With transition-state theory on ωB97M-V//r2SCAN+rVV10, we obtain for the reaction HfCp(OMe)3 → HfC8H14O3(H)* (in which the surface's O-H bond parts, with what it took from the surface in brackets; HfCp(OMe)3 = (cyclopentadienyl)trimethoxohafnium) on amorphous Ta₂O₅ surface with an OH density of 4.7 nm⁻² (1.27 nm² surface unit cell, gas-phase pressure of 10 Pa) (remark: r2SCAN+rVV10 missed its lab check on sticking probabilities; from a constrained structure, not a true saddle; includes a rearrangement of the surface; one patch of a glass that a learned potential made; the slab has a lower form; with estimated vibrations) a lg(k/s⁻¹) for the reaction starting from the adsorbed state, 250 °C of 11.3. Calculations on Cu impurity at the (112̄1) symmetric tilt boundary with [11̄00] tilt axis in hexagonal close-packed Ru (most open Ru substitutional site, solute coverage 1/0.84 nm⁻²) with r²SCAN (remark: this method missed its lab check) yield a dopant or impurity segregation energy, bulk Ru substitutional site as zero (negative if trapped) of -0.52 eV. With harmonic transition-state theory on r2SCAN+rVV10//rev-vdW-DF2, we obtain for the Mo(NH)I₂(ad) → Mo(HI)NI(ad) step on the Mo/N termination of β-Mo₂N(001) (remark: the same calculation in rev-vdW-DF2 missed its lab check on barriers; the program warned about an electronic state; only an estimate, as no saddle converged; a reactant or product has no intact minimum) a decadic logarithm of the forward rate coefficient in s⁻¹ at 200 °C of -14.3, a decadic logarithm of the forward rate coefficient in s⁻¹ at 300 °C of -9.4 and a decadic logarithm of the forward rate coefficient in s⁻¹ at 400 °C of -5.9. With TASK, we obtain for an O vacancy in the near-interface region of amorphous Al₂O₃ on (001)-oriented bixbyite In₂O₃ (z = 1.9 Å into amorphous Al₂O₃, with z = 0 at interface 1) (remark: one site in one model; one charge is only metastable; includes a wider rearrangement of the stack; a lower structure may be missing; the same calculation in HSE06 missed its lab check) a +2/0 thermodynamic transition level with respect to the VBM of bixbyite In₂O₃ of 3.93 eV. With r²SCAN, we obtain for Cu incorporated on the W sublattice in tungsten mononitride [Pm3̄m] (remark: not checked against measurements) a solution energy of Cu relative to bulk Cu and bulk W of 3.07 eV. Calculations on the B vacancy complexed with H in an interstitial position in hexagonal boron nitride (at the measured lattice, charge 0, spin 1, about C2v symmetry, nucleus: N with 3 B at 1.44 to 1.45 Å, 2.36 Å from the atom with the most spin, mean of 2 alike, the higher in isotropic coupling's size of 2 such) with HSE06 yield a principal component of A(¹⁴N) with the smallest absolute value of 5.39 MHz, an intermediate-magnitude principal value of the ¹⁴N hyperfine tensor of 5.41 MHz, a largest-magnitude principal value of the ¹⁴N hyperfine tensor of 9.99 MHz and a core polarisation term of the ¹⁴N isotropic HFCC of -1.30 MHz. Calculations on the etch step (*Si)3Si• + CH3Cl(g) → (*Si)3SiCl + CH3(g) (the dangling bond taking Cl from CH3Cl) on Si(111), with one H on each top Si atom (1.15 nm² cell) with r2SCAN+rVV10 yield a ZPE correction to the activation energy from the adsorbed state of -0.06 eV, a zero-point correction to the barrier measured from the separated reactants of -0.05 eV, a change in zero-point energy upon adsorption, before reaction of 0.01 eV and a zero-point correction ΔE_ZPE to the energy of reaction from isolated reactants to isolated products of -0.17 eV. With binary-encounter-Bethe (BEB) theory on Hartree-Fock orbitals with an ωB97M-V threshold, we obtain for gaseous HfCl2(OiPr) (name: dichloro(isopropoxo)hafnium) (remark: not checked against measurements; Hartree-Fock's electronic state may differ from DFT's) an electron-impact TICS at 50 eV of 17.9 Å², an electron-impact TICS at 70 eV of 19.1 Å², an electron-impact TICS at 100 eV of 18.6 Å², an electron-impact TICS at 200 eV of 14.8 Å², an electron-impact TICS at 500 eV of 8.72 Å² and an electron-impact TICS at 1000 eV of 5.29 Å². Calculations on the gas-phase reaction ZnCpMe → ZnMe + Cp with a collision-limit estimate on PBE0-D3(BJ) (remark: not checked against measurements) yield a log10 of the upper-bound first-order rate constant (s⁻¹) in the high-pressure limit at 200 °C of -12.5, a log10 of the upper-bound first-order rate constant (s⁻¹) in the high-pressure limit at 300 °C of -6.9 and a log10 of the upper-bound first-order rate constant (s⁻¹) in the high-pressure limit at 400 °C of -2.9. Calculations on direct dissociation of SiC* to adsorbed C and adsorbed Si over Ir(111) with harmonic transition-state theory on RPBE//rev-vdW-DF2 yield a decadic logarithm of the forward rate coefficient in s⁻¹ at 200 °C of 10.0, a decadic logarithm of the forward rate coefficient in s⁻¹ at 300 °C of 10.4, a decadic logarithm of the forward rate coefficient in s⁻¹ at 400 °C of 10.7 and a base-10 logarithm of the per-site reverse rate constant in s⁻¹ at 300 °C and unit coverages of 6.6. With HSE06, we obtain for Mn incorporated on the Y sublattice in Al₃YN₄ [Cm] (ordered alloy) a shortest Mn–N bond length, q = -1 of 2.03 Å and a distance of the Mn atom from the lattice site, charge -1 of 0.06 Å. Calculations on the H_i–H_i defect pair in aluminium [Fm3̄m] (108-site cell, d(H–H) = 1.93 Å, 3 bridging host atoms, one H 4-fold and one 6-fold coordinated by Al) with RPBE on rescaled r2SCAN geometries (remark: not checked against measurements; takes r2SCAN's k-mesh correction, which is too large for this functional) yield a binding energy Eb (positive values indicate an attractive interaction) of -0.106 eV. With B3LYP-D4/C-PCM, we obtain for the second transition state in the aqueous cleavage of the Si-O bond of Si(CH3)(OH)2-OH (a cluster model of a low-k organosilicate) by HF (3 further explicit waters, etchant at 1 mol/L, associative path; at this point: 2 H transfers) an internuclear distance of the scissile Si–O bond to the leaving group of 1.702 Å and an imaginary frequency magnitude of 666 cm-1. With r2SCAN+rVV10, we obtain for the reaction [C6H3N3]H* + RuO4 → [C6H3N3]ORuO2(OH)* at a full inhibitor layer of benzotriazole (bound by benzotriazole → C6H4N3* + ½ H2; 4.7 per nm²) on clean copper (111) surface (1.48 nm² of surface per supercell) (remark: not checked against measurements) a reaction energy with the products still adsorbed, referenced to the separated reactants of -1.83 eV. Calculations on the gas-phase reaction cyclo[C(C(CH2)(CH3))CHCHC(CH3)CHCH] → cyclo[C(C(CH2)2)CHCHC(CH3)CHCH] + H with rev-vdW-DF2//PBE0-D3(BJ) yield a reaction enthalpy at 298 K of 362.1 kJ/mol. Calculations on an O atom (neighbours Ga at 1.91 Å (which has 5 O), Zn at 1.94 Å (4 O), In at 2.07 Å (6 O)) in a-InGaZnO (In:Ga:Zn = 2:1:2) (defect-free, melt-quenched sample 1) with LAK ΔSCF on r2SCAN geometries (remark: not checked against measurements; a learned potential made the glass) yield an O 1s BE shift vs. mean O BE of the defect-free film of -0.23 eV. With r²SCAN, we obtain for InSr [Fdd2] (r²SCAN geometry, c < a < b setting) (remark: its Fermi surface is small, so slight doping could change this greatly) a ρ₀λ product along a (constant mean free path approximation) of 106 ×10⁻¹⁶ Ω m², a (ρ₀λ)_b, constant mean free path of 190 ×10⁻¹⁶ Ω m², a c-axis ρ₀λ figure of merit in the constant-mean-free-path approximation of 249 ×10⁻¹⁶ Ω m² and a resistivity times electron mean free path (same λ for all states, from the directional mean of the conductivity) of 160 ×10⁻¹⁶ Ω m². With ωB97M-V//ωB97X-D3(BJ), we obtain for the gas-phase dissociation GeCl4(NH3)⁺ (in loosely held pieces) → GeCl4 + NH3⁺ (remark: not checked against measurements; DFT may falsely share the charge between the ion's pieces) a fragmentation energy at 0 K of 0.72 eV. With r2SCAN+rVV10//rev-vdW-DF2, we obtain for *SiH₃SiH₂SiH₂ → *SiH₂SiH₂ + *SiH₃ on the Si-terminated (110) facet of Mo₅Si₃ (remark: the same calculation in rev-vdW-DF2 missed its lab check; a bond is so stretched that an adsorbate may be little more than its pieces) an intrinsic activation energy of the surface step, from the adsorbed reactant of 0.33 eV. Calculations on one Ar atom in ZrO₂ in non-crystalline form (lowest-energy site in one cell, centered 2.24 Å from the nearest atom of the pristine glass, shortest contact Ar–O 2.59 Å) with rev-vdW-DF2 on r2SCAN+rVV10 geometries (remark: not checked against measurements; a learned potential made the glass) yield a solution energy (relative to the free gas, negative if bound) of 1.28 eV. Calculations on the loss of F⁻ from WH₂F₃ on gas-phase electron attachment to leave neutral WH₂F₂ with ωB97M-V//ωB97X-D3(BJ) (remark: not checked against measurements; a ground state's spin is unsure) yield a thermochemical threshold at 0 K of 1.37 eV. With RPBE, we obtain for a single Cu adatom on the W_0.75Sn_0.25 top layer of W(110) (remark: not checked against measurements; the added element's arrangement is assumed) a lowest hopping diffusion barrier of 0.659 eV. Calculations on Zn in an interstitial position in gallium(III) arsenide (net charge +2 e) with r²SCAN yield a Zn-As bond length (4 nearest As atoms) of 2.51 Å, a Zn–As bond-stretching stiffness for each of the 4 As atoms closest to Zn of 3.2 eV/Å², a Zn-Ga bond length (6 nearest Ga atoms) of 2.94 Å and a Zn–Ga bond-stretching stiffness for each of the 6 Ga atoms closest to Zn of 1.4 eV/Å². Calculations on the gas-phase reaction Si(NMe2)4 → SiH(NMe2)3 + MeN=CH2 with transition-state theory on ωB97M(2)//PBE0-D3(BJ) (remark: not checked against measurements) yield a log10 of the first-order rate coefficient at the high-pressure limit, in s⁻¹, at 200 °C of -24.3, a log10 of the first-order rate coefficient at the high-pressure limit, in s⁻¹, at 300 °C of -17.7 and a log10 of the first-order rate coefficient at the high-pressure limit, in s⁻¹, at 400 °C of -13.1. With ωB97M-V//PBE0-D3(BJ), we obtain for the gas-phase reaction SiH3OCH(CH3)2 → CH3C(CH3)O + SiH4 (remark: this method missed its lab check on main-group barriers) an activation enthalpy at 298 K (one step) of 277.3 kJ/mol. With r2SCAN-D4//ωB97X-D3(BJ), we obtain for the gas-phase dissociation AcOnBu → CH3CH2CH2CH2O + CH3CO (parent molecule: butyl acetate) (remark: not checked against measurements) a bond dissociation energy (BDE) at 0 K of 3.99 eV. With rev-vdW-DF2, we obtain for SiFI adsorbed on Si-terminated C49-TiSi2(021) (axes a < c < b) a shortest Si-Si bond length at the adsorbate/surface interface of 2.38 Å, a F-Si bond length of the adsorbed species of 1.62 Å and a Si-I bond length of the adsorbed species of 2.51 Å. With r²SCAN, we obtain for interstitial O in non-crystalline InGaZnO₄ (Fermi energy at EC, chemical potential set by ½O₂) (remark: a learned potential made the glass; not checked against measurements, and a related check on crystals missed) a SD of E_form over sites (charge state 0) of 0.20 eV and a SD of E_form over sites (charge state -2) of 0.27 eV. Calculations on wurtzite GaN with Gd on 8.33% of the cation sites (stress-free, one quasi-random Ga44Gd4N48 cell) with LDA (remark: not checked against measurements) yield a piezoelectrically stiffened longitudinal sound velocity along the c axis of 7.30 km/s. With ωB97M-V//ωB97X-D3(BJ), we obtain for the breakup of the free Ni(PF₃)₄⁻ ion into separated Ni(PF₃)₃ and PF₃⁻ fragments (remark: not checked against measurements) a fragmentation energy at 0 K of 2.39 eV. With HSE06, we obtain for missing O atom near the interface of amorphous Al₂O₃ with amorphous InGa₃Zn₂O₈ (1.2 Å deep in a-Al₂O₃ from interface 1, bonded to 2 Al and 1 Ga, for EF at the valence band edge of a-InGa₃Zn₂O₈ and O₂ molecules as the reservoir) (remark: one site in one model; a nearby site is lower; a lower state of another sort isn't counted; includes a wider rearrangement of the stack; not converged with the cell's size; a lower structure may be missing; not checked against measurements) a ΔEf, charge state +2 of -1.03 eV. Calculations on dissociative electron attachment to gas-phase MoO₂H₂ yielding Mo(O)H₂⁻ + O with B2GP-PLYP-D3(BJ)//ωB97X-D3(BJ) (remark: not checked against measurements; a ground state's spin is unsure) yield a thermochemical threshold at 0 K of 5.50 eV.